{"compound": "lead zirconium titanium oxide (Pb3Zr2TiO12)", "space_group": "P2/c", "method": "DD-RSH-CAM with spin-orbit coupling", "calculated band gap [eV]": 4.01}
{"compound": "Lu4GeC2", "space_group": "R-3m", "method": "r2SCAN+D4", "energy of formation [eV per atom]": -0.61}
{"compound": "lanthanum nickel aluminum oxide (La3NiAlO7)", "space_group": "P6_3", "method": "DFT (r2SCAN)", "energy of formation [eV per atom]": -3.21}
{"compound": "MgMo5Zn4Ga10", "space_group": "I4/m", "system": "(211) surface", "method": "DFT (r2SCAN)", "surface energy [J/m²]": 1.78}
{"compound": "copper indium telluride", "space_group": "I-42d", "method": "HSEsol", "net moment [μB per atom]": 0.00}
{"compound": "TlLaMgTeO6", "space_group": "P4/nmm", "system": "Sb on Te's site", "method": "the study of a defect (r2SCAN+rVV10, against HSE06's band edges, with one trapped carrier's self-interaction removed)", "defect's formation energy in mid-gap, under the growth that favours it [eV]": -0.39}
{"compound": "barium zirconium oxide (Ba2ZrO3)", "space_group": "Immm", "system": "neutral missing O atom, O-rich", "method": "DFT (r2SCAN)", "defect formation energy [eV]": 6.76}
{"compound": "Be3TaN3", "space_group": "P63/mmc", "system": "(10-11) surface", "method": "DFT (r2SCAN)", "surface energy [J/m²]": 1.79}
{"compound": "rubidium thallium indium telluride (RbTlIn2Te4)", "space_group": "P4/mcc", "method": "the study of doping limits (r2SCAN+rVV10, against HSE06's band edges)", "p-type doping limit above the valence-band top [eV]": -0.05, "n-type doping limit below the conduction-band bottom [eV]": 0.17}
{"compound": "Rb3MnCr4Sb2O14", "space_group": "P-1", "method": "DFT (r2SCAN)", "energy of formation [eV per atom]": -2.07}
{"compound": "Pd15MnAsS15", "space_group": "P1", "method": "DFT (r2SCAN)", "remark": "the magnetic order is undecided", "largest atomic moment [μB]": 3.78, "magnetisation [T]": 0.08, "lead of parallel spins over the best other order [meV per magnetic atom]": -1}
{"compound": "Zn4GeTe5", "space_group": "I-4", "method": "hybrid DFT (HSE06)", "calculated band gap [eV]": 1.68}
{"compound": "silver gold indium telluride (AgAuIn2Te4)", "space_group": "I-42m", "system": "face: (0 0 1)", "method": "r2SCAN+rVV10, with faces that a learned potential relaxed and DFT didn't", "formation energy of a 5 nm particle, from slabs that a learned potential relaxed and DFT didn't [eV per atom]": -0.174}
{"compound": "SnRhAg23Sb7O32", "space_group": "C2", "method": "DFT (r2SCAN)", "density [g/cm³]": 7.66, "energy above competing phases [meV/atom]": 43, "cohesive energy [eV/atom]": 3.64, "states at Fermi level [per eV per atom]": 0.04}
{"compound": "manganese tantalum molybdenum oxide (MnTa12Mo11O48)", "space_group": "Fmmm", "method": "r2SCAN+U", "density [g/cm³]": 7.83, "energy above competing phases [meV/atom]": 37}
{"compound": "LuScSb2", "space_group": "P4/mmm", "system": "(110) surface", "method": "r2SCAN+rVV10", "work function [eV]": 4.25}